crystal; space group; system; functional; remark; result
Mg₄S₂SeTe; Amm2; -; DFT (PBEsol); -; effective mass of electrons 0.24 m_0
Zr2PdZn3In2; P-4m2; on the lattice of Zr2PdCu3In2; DFT-LDA; -; theoretical band-gap energy 0.00 eV
K2PdSe2; Cmc21; -; MS-B86bl; -; formation energy per atom -0.89 eV/atom
SrBaCl₄; R3̄m; -; HSE12; -; "c33 47.69 GPa; c44 17.66 GPa; Poisson's ratio (Hill) 0.327; polycrystalline P-wave velocity 3.929 km/s; isotropic aggregate V_S 1.993 km/s; Θ_D (elastic) 212.4 K"
Pt₂TiSe₄Te₂; P3̄m1; uniaxial [112̄0] strain of +1%; rVV10; -; magnetic moment 0.03 μ_B/atom
Pb2Sc2STe4; R3m; -; r2SCAN meta-GGA; -; electronic DOS in a window of about ±0.2 eV centered on the Fermi energy 0.174 states/eV per atom
W2CrSe4Te2; P3m1; -1.2% uniaxial strain along [0001]; HSE06 hybrid DFT; "not the ground state; doubtful"; theoretical lowest direct bandgap 1.190 eV
Nb₂Ta₂AsN₃; Pmm2; -1.6% (001) biaxial strain; HSE06 hybrid DFT; -; volume per atom 12.0 Å³/atom